Computed values

r²SCAN gives RbGeB3O7 (Pna21) a hole eff. mass (a direction) of 8.8 m_e, a hole effective mass along the b axis of 11 m_e and a hole effective mass along c of 13 m_e.
r²SCAN predicts that Na3PaHf2S6 (C2/m) has a Pa 6d electron count per atom (filled states) of 2.7, a Pa 5f electron count per atom (filled states) of 1.8, a DOS-weighted average of E − E_F over occupied Pa 5f states of -1.48 eV, a Hf 5d electron count per atom (filled states) of 2.9, a S 3p electron count per atom (filled states) of 4.7 and a DOS-weighted average of E − E_F over occupied S 3p states of -4.61 eV.
r2SCAN+U gives CaEuTe2 (R-3m, rhombohedral) a site-averaged Eu spin moment (incl. induced contributions) of 6.97 μ_B.
r2SCAN+rVV10 gives Y3GeTe2 (Immm, orthorhombic) an unscreened Drude ħω_p of 3.74 eV, a lowest of the three principal unscreened plasma energies of 3.48 eV, an energy of the lowest plasmon mode of 1.09 eV, a width of the transparent window on the high-energy side of the plasmon of 0.06 eV, an α_s (opaque sample) of 62 % and a daylight transmittance of a 10 nm film of 41 %.
r2SCAN+rVV10 shifted to the HSE06 gap predicts that C6H8N2O3 (P-1, triclinic) has a zero-frequency electronic refractive index of 1.70, an electronic part of the relative permittivity (ε_el) of 2.88, a 589 nm refractive index of 1.75, an optical anisotropy Δn in the long-wavelength limit of 0.433, an optical anisotropy Δn (589 nm) of 0.521 and an Abbe no. of 17.
r2SCAN+rVV10 gives K4NaCuO2Se (P4/mmm, tetragonal) a Cu–O nearest-neighbor distance of 1.78 Å, a Na–O nearest-neighbor distance of 2.24 Å, a K–O nearest-neighbor distance of 2.67 Å and a K–Se nearest-neighbor distance of 3.35 Å.
r²SCAN predicts that BaGa2SiO6 (C2/c, monoclinic) has an electron effective mass at 2° from the c axis of 0.37 m_e, an effective mass of electrons at an angle of 2° to the normal of the (100) plane of 0.49 m_e and an electron effective mass along [010] of 0.51 m_e.
r²SCAN predicts that Ba2Zn5In (Cmcm, orthorhombic) has a formation enthalpy of -0.23 eV per atom.
r²SCAN gives Zr3Cu2Zn (Fd-3m, cubic) a wavelength at the reflectance minimum of 400 nm and a reflectance at the local minimum of the reflection spectrum of 47 %.
r2SCAN+rVV10 gives LaSn2S4 (Cmcm, orthorhombic) a mean atoms-in-molecules (AIM) charge on La of 1.90 e, a mean atoms-in-molecules (AIM) charge on Sn of 1.24 e and a mean atoms-in-molecules (AIM) charge on S of -1.09 e.
r²SCAN predicts that Ti5VFe4 (P4/mmm) has a relative change in magnetic moment per unit volumetric strain, (dM/M)/(dV/V) of 2.88 and a bulk modulus B of 177 GPa.
r²SCAN predicts that Co2NiPd6 (C2/m, monoclinic) has a volume per atom of 13.9 Å³/atom.